Simulation summary

| crystal | case | theory | remark | optical effective mass change with SOC relative to the value without SOC (undoped host, rigid bands, equal electron count) [%] |
|---|---|---|---|---|
| BAs (space group F-43m) doped with Sn to 1.1×10²¹ cm⁻³ (3.12% substitution of B) | neutral dopants in a periodic supercell, undoped r2SCAN lattice parameters | DFT (r2SCAN) | the same calculation in HSE06 missed its lab check | 0.0 |
| GaSb (space group F-43m) doped with Te to 1.1×10²¹ cm⁻³ (6.25% substitution of Sb) | neutral dopant superlattice, r2SCAN+rVV10 cell parameters of the undoped host | DFT (r2SCAN) | the same calculation in HSE06 missed its lab check | 2 |